r²SCAN gives a (110)-oriented Sc₂IrAg surface (Fm-3m, #225) (4.6 Å thick) a vacuum work function of 3.47 eV.